Calculated properties

We ran r²SCAN+U on tetragonal Mn1 O4 Ti2 (I41/a, #88) and found that its decomposition energy (negative if stable) is -6 meV atom⁻¹.
We ran r²SCAN+rVV10 on rhombohedral Ba1 F6 Si1 (R-3, #148) and found that its decomposition energy (negative if stable) is -184 meV atom⁻¹.
We ran r2SCAN on orthorhombic Br2 In1 Tl1 (Amm2, #38) and found that its decomposition energy (negative if stable) is -2 meV atom⁻¹.
We ran r²SCAN+rVV10 on tetragonal Cu4 Gd2 Ge1 Si3 (P4/mmm, #123) and found that its decomposition energy (negative if stable) is 0 meV atom⁻¹ and its DOS(EF) is 0.25 per eV per atom.
When tetragonal Ag2 Ga6 Sr3 Zn4 (I4/mmm, #139) is calculated with r2SCAN, the decomposition energy (negative if stable) is 16 meV atom⁻¹ and the DOS(EF) is 0.38 per eV per atom.
When monoclinic Al3 Sb1 Se4 (C2/m, #12) is calculated with r²SCAN+rVV10, the decomposition energy (negative if stable) is 35 meV atom⁻¹.
We ran r²SCAN+U on tetragonal Mn2 O5 S1 (I41/amd, #141) and found that its decomposition energy (negative if stable) is 56 meV atom⁻¹.
When Ra2BaWO6 (C2/m) is calculated with r2SCAN, the decomposition energy (negative if stable) is -14 meV atom⁻¹.
When orthorhombic I1 Ir1 Te1 (Pnma, #62) is calculated with r²SCAN+rVV10, the decomposition energy (negative if stable) is 49 meV atom⁻¹.
We ran r2SCAN on monoclinic Cl1 Cs2 Cu4 F11 (C2, #5) and found that its decomposition energy (negative if stable) is 20 meV atom⁻¹.
We ran r2SCAN on LuRuB2 (Pnma) and found that its decomposition energy (negative if stable) is -16 meV atom⁻¹ and its DOS(EF) is 0.58 per eV per atom.
We ran r²SCAN+rVV10 on tetragonal Ac1 Bi2 Cl1 O4 (P4/mmm, #123) and found that its decomposition energy (negative if stable) is -14 meV atom⁻¹.